Simulation summary

With HISS, we obtain for a substitutional Cd impurity at the Fe site (CdFe) in CuAl2-type diiron boride (1 in 16) a density of states N(E) averaged over approximately E_F ± 0.4 eV of 0.225 states/eV per atom, an electron spin polarization in an energy window around E_F of -0.28 %, a total spin moment m_s of the cell of 39.93 Bohr magnetons and a highest spin moment of any atom of 3.059 Bohr magnetons. Calculations on a substitutional Cs impurity at the Ba site (CsBa) (site 1 of 2) in Ba3InSb2O9 [P-3m1] (16.7% Cs) with HISS yield a density of states N(E) averaged over approximately E_F ± 0.4 eV of 0.031 states/eV per atom. With optB88-vdW, we obtain for Mg7In [Fm-3m] (remark: doubtful) a density of states N(E) averaged over approximately E_F ± 0.4 eV of 0.389 states/eV per atom. With SOGGA, we obtain for a neutral Pd vacancy (VPd) (next to 2 Pd and 10 Pt) in Pt4Pd3 [Immm] (35-atom cell) a density of states N(E) averaged over approximately E_F ± 0.4 eV of 1.598 states/eV per atom. Calculations on a neutral H interstitial in TiNb2WAl12 [Cmm2] (48-atom cell) with GGA-PBEsol yield a density of states N(E) averaged over approximately E_F ± 0.4 eV of 0.231 states/eV per atom. With HISS, we obtain for Au2CuIn2Sn [P-4m2] a density of states N(E) averaged over approximately E_F ± 0.4 eV of 0.298 states/eV per atom. Calculations on a neutral Si antisite on the P site (SiP) in La6SiP2S3 [C2/m] (36-atom cell) with r²SCAN yield a density of states N(E) averaged over approximately E_F ± 0.4 eV of 0.298 states/eV per atom. Calculations on a neutral Pt vacancy (Vac_Pt) in VPtGa [I4mm] (27-atom cell) with BEEF-vdW yield a density of states N(E) averaged over approximately E_F ± 0.4 eV of 0.755 states/eV per atom.